Calculated properties

DFT-r2SCAN gives TbRu2Si2 (I4/mmm) (remark: 4f moments left out) a net moment of 0.00 μB per atom.
DFT-r2SCAN gives the (110) surface of MgPd2Zn (Fm-3m, #225) a work function of 4.32 eV.
DFT-r2SCAN predicts that Th3WN6 (P1, #1) has a net moment of 0.00 μB per atom.
DFT-r2SCAN gives BaPdHg (P6_3/mmc, #194) a density of 8.50 g/cm³, an energy above competing phases of -19 meV/atom, a cohesive energy of 2.83 eV/atom and a states at Fermi level of 0.38 per eV per atom.